Calculated properties

## a-HfO2 (6.7 OH/nm²), tetrakis(dimethylamido)hafnium adsorbed on a full inhibitor layer of 1-hexyne (bound by BuCCH + OH* → C6H9* + H2O; 5.0 per nm²), less one molecule per cell,, 1.19 nm² supercell
transition-state theory on r2SCAN+rVV10 results
remark: not checked against measurements; one patch of a glass that a learned potential made; with estimated vibrations
Arrhenius activation energy of molecular desorption (250 °C): 0.71 eV
log10 of the prefactor of molecular desorption in s⁻¹ (250 °C): 19.1
log10 of the rate constant of molecular desorption in s⁻¹ (150 °C): 10.6
log10 of the rate constant of molecular desorption in s⁻¹ (250 °C): 12.2